Calculated properties

Compound & Symmetry & Case & Method & Remark & Result \\
\hline
tetragonal Ti₂N & P4₂/mnm, tetragonal & Sn solute, chemical-potential range limited by precipitation of the pure elements or by vacancies forming spontaneously, without other compounds as competing phases & RPBE on r²SCAN geometries & the same calculation in r2SCAN missed its lab check; this route is in doubt & equilibrium activation energy Q for diffusion via Ti vacancies in the Ti-rich limit, measured from its lowest-energy site 4.38 eV; equilibrium Ea for Ti-vacancy-assisted diffusion from the ground-state site, N-rich 2.60 eV \\
cubic TiN & Fm-3m, cubic & Si solute, chemical-potential range limited by precipitation of the pure elements or by vacancies forming spontaneously, without other compounds as competing phases & optB86b-vdW on r²SCAN geometries & the same calculation in r2SCAN missed its lab check & equilibrium activation energy Q for diffusion via Ti vacancies in the Ti-rich limit, measured from its lowest-energy site 5.90 eV; equilibrium Ea for N-vacancy-assisted diffusion from the ground-state site, Ti-rich 3.69 eV; equilibrium Ea for Ti-vacancy-assisted diffusion from the ground-state site, N-rich 3.38 eV; equilibrium activation energy Q for diffusion via N vacancies in the N-rich limit, measured from its lowest-energy site 11.23 eV \\